Task: estimate the r²SCAN result for Ag$_{2}$AlMg$_{6}$ in Immm.
Answer: electronic density of states at the Fermi level N(E$_{F}$) 0.32 per eV per atom